Computed values

| formula | space group | case | theory | remark | result |
|---|---|---|---|---|---|
| sinoite (Si2N2O) | - | interstitial Li (Li(i)) diffusion, path: the lowest for long-range travel along one line, charge +1 | r²SCAN | it may have changed its form; not checked against measurements | migration barrier at a hydrostatic volume change of +1.5% 0.096 eV |
| monoclinic HfO2 | P21/c | interstitial P (P(i)) diffusion, path: the lowest for long-range travel within one plane, charge -1 | r²SCAN | a rival form or path lies close; not checked against measurements | migration barrier at a hydrostatic volume change of +1.5% 1.327 eV; migration barrier at -2% biaxial strain in the (001) plane 1.741 eV; migration barrier at +2% biaxial strain in the (001) plane 1.261 eV; migration barrier at -1% strain under uniaxial stress along [100] 1.737 eV; migration barrier at +1% strain under uniaxial stress along [100] 1.434 eV |